Task: estimate the rev-vdW-DF2 on r2SCAN+rVV10 geometries result for the reaction Ga-O + H2 → Ga-H + H-O of one molecule with one Ga-O bond in a-Ga2O3 (lowest among the bonds of this kind examined) (remark: barely checked against measurements; a learned potential made the glass; probably about 0.2 eV too low, to judge by coupled cluster on molecules; the search is unsure in glasses with a metal; reducing the cations instead may be far more favourable; includes a lasting rearrangement of the glass).
Answer: transition-state energy (relative to the free gas and the empty glass) 0.38 eV

Q: What does rev-vdW-DF2 give for an ordered monolayer of the thiol C7H8S (R-SH → RS* + ½ H2, R = benzyl) on bare Mo(110) (4.77 molecules per nm², 2 per cell) (remark: this kind of calculation missed its lab check; such tilts were far too large)?
A: The mean tilt of the tails from the surface normal is 41 degrees.

Task: estimate the r2SCAN on r2SCAN+rVV10 geometries result for reacted XeF2 (split into Xe (with no bond to the surface) and 2 × F (on Ti)) on bare, unpassivated (101) surface of the anatase polymorph of TiO2 (areal coverage of 0.86 per square nanometer) (remark: other products may be lower).
Answer: shift of the vacuum level by the adsorbate (relative to the adsorbate-free surface) 0.73 eV

Q: What does DD-r2SCAN give for Li_Ga in gallium monophosphide (total spin moment of 1 μB in the -1 charge state and 0 μB in the -2 charge state)?
A: The mass-weighted displacement ΔQ between the charge states (-1/-2) is 1.67 amu^½ Å and the largest displacement of an atom between the charge states (-1/-2) is 0.13 Å.

Q: What does rev-vdW-DF2 give for the band of the Si-H stretch of SiH bonded to three Si (3 modes per cell) beside the reacting site before the step SiHCl3(g) → SiHCl2* + Cl* (at two bonded surface atoms (bare Si and bare Si)) on Si(110) covered with hydrogen except at the reacting site (simulation cell of 1.3 nm²)?
A: The mean length of the stretching bonds is 1.507 Å.

Q: What does r2SCAN+rVV10//rev-vdW-DF2 give for the reaction Ru(acac)2(CO)2* → Ru(acac)2(CO)* + CO* on Al-terminated RuAl(100) precovered with 1.9 CH3CH(CH2)CH3 per nm² (1.61 nm² cell, acac: acetylacetonate) (remark: the same calculation in rev-vdW-DF2 missed its lab check on clean surfaces' barriers)?
A: The activation barrier from the adsorbed reactant is 0.86 eV and the energy of the transition state relative to the gas-phase reactant is -3.57 eV.

Task: estimate the r2SCAN+rVV10 result for initially bare wurtzite-structure ZnO(10-10) in which each of 1.5 O per nm² has been replaced by 2 Br (cell area 1.34 nm²) (remark: a rebuilt layer, which a real surface needn't reach).
Answer: mean Bader charge (added Br bonded to 3 Zn) -0.53 e and mean Br-Zn bond length (added Br bonded to 3 Zn) 2.576 Å

Q: What does r2SCAN meta-GGA give for an added Pd atom in a-Cu50Ta50 (largest interstitial voids as initial sites, relaxed, arithmetic mean over sites) (remark: this method missed its lab check; a learned potential made the glass; single hops understate the barrier to diffusion)?
A: The barrier of the easiest single hop is 1.36 eV.

Q: What does LAK on r2SCAN geometries give for an O atom (bonded to 3 In and 1 Zn; 3.63 Å from the defect) at an O vacancy (charge +2; the missing O was bonded to 3 In; nearest metals In at 2.0 Å, In at 2.3 Å, In at 2.4 Å, Ga at 3.1 Å and Ga at 3.4 Å) in amorphous In-Ga-Zn oxide (In:Ga:Zn = 3:2:1) (remark: such values missed their lab check; a learned potential made the glass)?
A: The quadrupole coupling C_Q of ¹⁷O is -3.11 MHz.

Q: What does r2SCAN molecular dynamics give for the recoil ejection of Br from the surface of initially bare Ru(0001), then modified (added Br: 1.3 per nm²) (kick along the outward normal to the Br atom, which has 3 Br-Ru bonds to the surface and is outermost, 0.76 nm² cell at 0 K, one trajectory after a recoil of 3.94 eV)?
A: The greatest force pulling the Br back is 1.95 eV/Å, the rise of the Br at the greatest force is 0.69 Å, the angle of its flight from the normal (as the Br comes clear) is 0 degrees, the kinetic energy of its lateral motion (as the Br comes clear) is 0.00 eV, the kinetic energy of the slab (as the Br comes clear) is 0.07 eV and the largest displacement in the slab (as the Br comes clear) is 0.07 Å.

Q: What does PBEsol on r2SCAN geometries give for Be migration by the vacancy mechanism in Mo3Al [Pm-3n] (starting from Be on Mo's site and a vacancy of Mo, whose lowest pair has Be moved to Al's site) (remark: the same calculation in r2SCAN missed its lab check; an upper bound)?
A: The activation energy of diffusion at a fixed vacancy concentration is 2.10 eV.

Task: estimate the RPBE on rescaled r2SCAN geometries result for an isolated [111] wire in vacuum, 1 nm in diameter, of ScAl [Pm-3m] (24 atoms per unit cell, composition Al12Sc12, T = 300 K, transport along the wire axis) (remark: not checked against measurements; partly reconstructed from the ideal cut; very sensitive to the Fermi level).
Answer: ballistic conductance 1.03 G₀, ballistic conductance per cross-sectional area 0.0986 ×10¹⁵ S/m², ratio to the bulk's ballistic conductance per area 0.258, ratio to the bulk's conductivity (at the same constant relaxation time) 0.0358 and share of the ballistic conductance in the majority spin channel 53 %

Q: What does a collision-limit estimate on r2SCAN-D4//PBE0-D3(BJ) give for the gas-phase reaction NbF5(NCMe) → NbF5 + MeCN (NCMe: acetonitrile) (remark: not checked against measurements)?
A: The log10 of an upper bound on the high-pressure rate constant in s⁻¹ (200 °C) is 8.4, the log10 of an upper bound on the high-pressure rate constant in s⁻¹ (300 °C) is 9.9 and the log10 of an upper bound on the high-pressure rate constant in s⁻¹ (400 °C) is 11.0.

Q: What does rev-vdW-DF2//r2SCAN+rVV10 give for the reaction Ni* + TMEDA(g) → Ni(TMEDA)* (TMEDA = tetramethylethylenediamine) at the added Ni atom (originally bonded to 4 Cl) on NiCl2(10-14) with one added NiCl2 unit (1.44 nm² cell) (remark: not checked against measurements)?
A: The reaction energy of the ligand's uptake is -2.62 eV.

Task: estimate the G0W0@ωB97X-D3(BJ)//ωB97X-D3(BJ) result for gaseous WFCl4 (name: tetrachlorofluorotungsten) (remark: not checked against measurements).
Answer: binding energy of occupied level 7 (counted from the highest, with levels of like energy grouped) 13.8 eV, binding energy of occupied level 8 (counted from the highest, with levels of like energy grouped) 14.0 eV, binding energy of occupied level 9 (counted from the highest, with levels of like energy grouped) 14.5 eV, binding energy of occupied level 10 (counted from the highest, with levels of like energy grouped) 14.6 eV, binding energy of occupied level 11 (counted from the highest, with levels of like energy grouped) 14.7 eV and binding energy of occupied level 12 (counted from the highest, with levels of like energy grouped) 15.0 eV

Q: What does r2SCAN on HSE06 geometries give for W_C in diamond (carbon) (charge -1, spin 1/2, about D2d symmetry, nucleus: C with 4 C at 1.54 to 1.56 Å, 2.96 Å from the atom with the most spin, mean of 4 alike)?
A: The net spin on the atom (in its Voronoi cell) is 0.004 electrons.